Simulation summary

Within r2SCAN+D3(BJ), triclinic C₁₀H₁₂O₈ in P-1, triclinic (under 3 GPa pressure) is found to have a largest C–ligand distance in the first coordination shell of 1.489 angstrom and a relative volume change of -13.12 %.
Within r2SCAN, Hf3NbCN2 in Imm2 (-0.5% uniaxial strain along [001]) is found to have a largest C–ligand distance in the first coordination shell of 2.280 angstrom and a mean transverse strain ε_trans of 0.113 %.
monoclinic C₂N₂O₆S₂ in C2/c, monoclinic (under 6 GPa pressure) was studied in r2SCAN+D3(BJ), where its largest C–ligand distance in the first coordination shell equals 1.294 angstrom and its relative volume change equals -17.87 %.
Within HSE06+D3, carbon dioxide-III (under 2 GPa pressure) is found to have a largest C–ligand distance in the first coordination shell of 1.161 angstrom.
Within r2SCAN, monoclinic Sn₄Si₇C in Pm, monoclinic (+1% (010) biaxial strain) is found to have a largest C–ligand distance in the first coordination shell of 1.930 angstrom and a relative change in the (010) interplanar spacing of -0.622 %.
monoclinic C₄H₆N₆O₃ in C2/c, monoclinic (under 1 GPa pressure) was studied in HSE06+D3, where its largest C–ligand distance in the first coordination shell equals 1.465 angstrom and its relative volume change equals -6.254 %.
monoclinic C₄H₄Cl₂HgN₂O in P2₁/c, monoclinic (under 6 GPa pressure) was studied in HSE06+D3, where its largest C–ligand distance in the first coordination shell equals 1.357 angstrom and its relative volume change equals -20.75 %.
Within r2SCAN+D3(BJ), C16H10O4S10 in P-1 (at 1 GPa) is found to have a largest C–ligand distance in the first coordination shell of 1.493 angstrom and a relative volume change of -6.545 %.
monoclinic C₆H₆S₆ in P2₁/c, monoclinic ([010] axis strained uniaxially by +1.6%) was studied in HSE06+D3, where its largest C–ligand distance in the first coordination shell equals 1.097 angstrom and its mean transverse strain ε_trans equals -0.270 %.
monoclinic C₄HClN₂S₂ in P2₁/c, monoclinic (under 1 GPa pressure) was studied in r2SCAN+D3(BJ), where its largest C–ligand distance in the first coordination shell equals 1.444 angstrom and its relative volume change equals -7.591 %.
Within HSE06+D3, orthorhombic C₆H₃I₃ in P2₁2₁2₁, orthorhombic (under 6 GPa pressure) is found to have a largest C–ligand distance in the first coordination shell of 1.385 angstrom and a relative volume change of -27.70 %.
Within HSE06+D3, triclinic C₈H₂₆Al₂N₄ in P-1, triclinic (+2% (001) biaxial strain) is found to have a largest C–ligand distance in the first coordination shell of 1.102 angstrom.
Within r2SCAN+rVV10, Si2C3 in Imm2 (at 2 GPa) is found to have a largest C–ligand distance in the first coordination shell of 1.790 angstrom and a relative volume change of -2.363 %.
Within HSE06+D3, monoclinic perfluoropentacene in C2/m, monoclinic (under 2 GPa pressure) is found to have a largest C–ligand distance in the first coordination shell of 1.402 angstrom.
Within r2SCAN+D3(BJ), triclinic C₄N₅Se₃ in P-1, triclinic is found to have a largest C–ligand distance in the first coordination shell of 1.464 angstrom.
Within r2SCAN+D3(BJ), perfluoronaphthalene (C₁₀F₈) (under 0.5 GPa pressure) is found to have a largest C–ligand distance in the first coordination shell of 1.435 angstrom and a relative volume change of -4.242 %.